First-principles data

| Formula | Symmetry | Method | Formation energy from the elements [eV per atom] |
|---|---|---|---|
| Ba2Si3 | Cmcm | r2SCAN | -0.47 |
| Li8Ta2O9 | P-1 | r2SCAN | -2.62 |
| Cs2RbPaS4 | P2/m | r²SCAN+rVV10 | -1.69 |
| Dy2Cu12Ga5 | R-3m | r2SCAN | -0.24 |